Computed values

| compound | space group | system | theory | remark | b(⁹¹Zr) (axial hf coupling, A∥ = a + 2b) [MHz] |
|---|---|---|---|---|---|
| HZO | Pc | W–Si complex (W_Hf–Si_Hf), polar orthorhombic phase, Hf and Zr in alternate (001) planes, charge -1, spin 3/2, about C1 symmetry, nucleus: Zr with 7 O at 2.06 to 2.30 Å, 3.34 Å from the atom with the most spin | DD-PBE0 on HSE06 geometries | hardly checked against measurements for such a metal; the isotropic part lacks core polarization | 0.27 |
| monoclinic zirconia | - | substitutional Ba impurity at the Zr site, charge -1, spin 1/2, about C1 symmetry, nucleus: Zr with 7 O at 2.01 to 2.74 Å, 2.74 Å from the atom with the most spin | r²SCAN on HSE06 geometries | this charge is never the stable one; the isotropic part lacks core polarization; in a test radical the isotropic part was over 25% off the all-electron value | 0.27 |
| α-quartz silica | - | Li–Zr complex (Li_i–Zr_Si), charge 0, spin 1/2, about C2 symmetry, nucleus: Zr with 4 O at 1.95 to 2.08 Å, part of the defect and with the most spin | r²SCAN on HSE06 geometries | hardly checked against measurements for such a metal; the orbital term is left out, and may be large; the isotropic part lacks core polarization; in a test radical the isotropic part was over 25% off the all-electron value | 11.4 |
| zircon-type ZrSiO4 | - | vacancy–F complex (V_O–F_O), charge -2, spin 1/2, about Cs symmetry, nucleus: Zr with 6 O at 2.11 to 2.33 Å and 1 F at 2.26 Å, 3.38 Å from the atom with the most spin | HSE | hardly checked against measurements for such a metal; the orbital term is left out, and may be large; the isotropic part lacks core polarization | 0.87 |
| hafnium oxide | Pca2_1 | Zr–C complex (Zr_Hf–C_O), charge +1, spin 1/2, on the O site with 4 Hf at a mean 2.18 Å, about C1 symmetry, nucleus: Zr with 7 O at 1.97 to 2.80 Å and 1 C at 2.25 Å, part of the defect, 2.25 Å from the atom with the most spin | HSE | the electron may be partly the host's own; the isotropic part lacks core polarization | -0.48 |
| cubic yttrium oxide | Ia-3 | Zr–Hf complex (Zr_Y–Hf_Y), charge +1, spin 1/2, on the Y site with 6 O at a mean 2.28 Å and the Y site with 6 O at a mean 2.28 Å, about C1 symmetry, nucleus: Zr with 6 O at 2.11 to 2.26 Å, part of the defect and with the most spin | PBEsol on HSE06 geometries | hardly checked against measurements for such a metal; the orbital term is left out, and may be large; the isotropic part lacks core polarization | -10.2 |